CoNi in No. 59 by DFT (r2SCAN) -> volume magnetization μ$_{0M}$ 1.42 T, spin polarization P at the Fermi energy -57 % [experimental value: Co0.5Ni0.5 (alloy, Fm-3m): saturation moment per atom = 1.14 μB]